Calculated properties

When gaseous AsMe2 (name: dimethylarsenic) is calculated with binary-encounter-Bethe (BEB) theory on Hartree-Fock orbitals with an ωB97M-V threshold (remark: not checked against measurements), the total electron-impact ionization cross section at 8 eV is 0.0179 Å², the total electron-impact ionization cross section at 10 eV is 0.406 Å², the total electron-impact ionization cross section at 12 eV is 1.09 Å², the total electron-impact ionization cross section at 15 eV is 2.23 Å², the total electron-impact ionization cross section at 20 eV is 4.55 Å² and the total electron-impact ionization cross section at 30 eV is 7.70 Å².